Simulation summary

- Cd4 S3 Te1 (Pm), neutral sulfur-on-tellurium antisite (S_Te), 32-atom cell, chemical potentials of the pure elements: r2SCAN formation enthalpy -0.72 eV
- Sr2MgPd4Si3 (P-4m2), neutral Mg-on-Si antisite (5-fold site), 40-atom cell, from the pure elements: r²SCAN+SOC (remark: doubtful: it includes the strain energy of another functional's geometry) formation enthalpy 0.53 eV
- Ru3Co5Si8 (R3), neutral Co vacancy (next to 7 Si), 32-atom cell, from the pure elements: r2SCAN formation enthalpy 1.08 eV
- Al6 Ca1 Pt4 (P-6m2), neutral aluminum-on-platinum antisite (Al_Pt) (10-fold site), 66-atom cell, chemical potentials of the pure elements: BEEF-vdW (remark: doubtful: it includes the strain energy of another functional's geometry) formation enthalpy 1.83 eV
- C2 Hf1 Ti3 (P-3m1), neutral missing hafnium atom (v_Hf), 36-atom cell, chemical potentials of the pure elements: PBEsol formation enthalpy 4.94 eV
- Ga1 In1 S1 Te1 (P-6m2), neutral interstitial oxygen atom (O_i), 32-atom cell, chemical potentials of the pure elements: HSE06+D3(BJ) (remark: doubtful: it includes the strain energy of another functional's geometry) formation enthalpy -0.83 eV
- Ba2 Bi5 Ge1 (I4mm), neutral missing bismuth atom (v_Bi) (12-fold site), 32-atom cell, chemical potentials of the pure elements: MACE-MPA-0 (machine-learned potential) formation enthalpy 0.33 eV
- Au4 Ba2 Mg1 Si3 (P-4m2), neutral missing silicon atom (v_Si) (4-fold site), 40-atom cell, chemical potentials of the pure elements: r²SCAN+SOC (remark: doubtful: it includes the strain energy of another functional's geometry) formation enthalpy 1.06 eV
- Si2 Sn1 (P2/m), neutral interstitial hydrogen atom (H_i), 24-site supercell, μ_Si at the Si-rich limit: PET-MAD-S 1.6 (machine-learned potential) formation enthalpy 1.27 eV
- Ca2 Pd2 Si1 (Fdd2), neutral palladium-on-calcium antisite (Pd_Ca), 30-atom cell, chemical potentials of the pure elements: MACE-MPA-0 (machine-learned potential) formation enthalpy 1.03 eV
- Au2 Cu4 Pd1 Sn5 (P3m1), neutral palladium-on-tin antisite (Pd_Sn) (site 5 of 5), 36-atom cell, chemical potentials of the pure elements: PBEsol (remark: doubtful) formation enthalpy 0.35 eV
- Ca1 Pb1 Se4 Sr2 (P2/m), neutral lead-on-calcium antisite (Pb_Ca), 32-atom cell, chemical potentials of the pure elements: HSE06 (remark: doubtful: it includes the strain energy of another functional's geometry) formation enthalpy 3.22 eV